[DFT (PBE)] ordered Ta₁.₅Nb₁.₅Pb in R32, #155, -1.2% (0001) biaxial strain: density of states within about 0.2 eV of the Fermi level = 1.257 states/eV per atom, energy relative to the unstrained cell = 1.310 meV/atom, mean in-plane stress, positive in tension = 0.373 GPa
[DFT-LDA] rock-salt TiC in Fm-3m: density of states within about 0.2 eV of the Fermi level = 0.155 states/eV per atom, mean Fermi velocity = 5.523 10⁵ m/s
[revPBE] Ni3Cu5 in P2/m, +0.75% biaxial strain in the (010) plane (remark: doubtful): density of states within about 0.2 eV of the Fermi level = 0.923 states/eV per atom
[r2SCAN+rVV10] TiMoC in P3m1, #156: density of states within about 0.2 eV of the Fermi level = 0.465 states/eV per atom, mean Fermi velocity = 2.067 10⁵ m/s
[DFT-LDA] B2 MgAu in Pm-3m, at 15 GPa: density of states within about 0.2 eV of the Fermi level = 0.260 states/eV per atom, mean Fermi velocity = 13.72 10⁵ m/s
[rev-vdW-DF2] MoHfTe₄ in P6̄m2, #187, at the lattice parameters of MoReTe₄: density of states within about 0.2 eV of the Fermi level = 0.352 states/eV per atom
[DFT (PBE)] SrRu₂As₂ in I4/mmm, #139: density of states within about 0.2 eV of the Fermi level = 0.364 states/eV per atom
[DFT (PBE)] InTlBi₂ in P3m1, #156, pressure: 6 GPa: density of states within about 0.2 eV of the Fermi level = 0.086 states/eV per atom